Computed values

## clean (001)-oriented C54 TiSi2 surface, surface Ti atom (bonded to 7 Si, and to O of the adsorbate; 0.1 Å below the adsorbate-free surface's top heavy atom; one of 2 alike) beside reacted SO2 (split into 2 × O (on Si and Ti) and S (on Si and Ti)), surface coverage 0.64 nm⁻²
r2SCAN+rVV10 results
remark: the thin slab distorts; the surface is metastable, as it has a lower form; other products may be lower
smallest bonded Ti–Si distance: 2.53 Å
longest Ti–Si bond length: 2.80 Å
surface–adsorbate Ti–O bond length: 2.16 Å